Computed values

indium gallium zinc oxide (P2/m), Sn_In-V_O, ordered cation sublattice, sites In(6 O, d̄ = 2.19 Å) and O(3 In + 1 Zn, d̄ = 2.12 Å), M = 1 μB at q = +2 and 0 μB at q = +1 by DD-r²SCAN (remark: one charge is never the lowest (negative U); the pair isn't bound at some charges) => (+2/+1) defect level above the top of the valence band 2.59 eV, (+2/+1) defect level below the bottom of the conduction band 1.50 eV
C (Fd-3m), Zn on C's site, in its lowest form at each charge by HSE06 (remark: the spin is unsure) => acceptor ionization energy (0/-1) 1.95 eV, ∂(ε(0/-1) − E_VBM)/∂P 1 meV/GPa, pressure coefficient of EC − ε(0/-1) 4 meV/GPa
beta-trisilicon tetranitride, N_Si, M_tot = 1 μ_B at q = +2, M_tot = 0 μ_B at q = +1 by HSE06 => (+2/+1) defect level above the top of the valence band 0.39 eV, (+2/+1) defect level below the bottom of the conduction band 5.38 eV
an adatom of Cl on free-standing monolayer SnS (puckered) by dielectric-dependent range-separated hybrid r²SCAN (remark: one charge is never the lowest in HSE06 (negative U); such values missed their lab check) => (+1/0) defect level above the top of the valence band 1.34 eV, donor ionization energy (+1/0) 1.75 eV, vacuum-referenced (+1/0) charge transition level -4.34 eV, acceptor ionization energy (0/-1) 1.25 eV, (0/-1) defect level below the bottom of the conduction band 1.83 eV, vacuum-referenced (0/-1) charge transition level -4.42 eV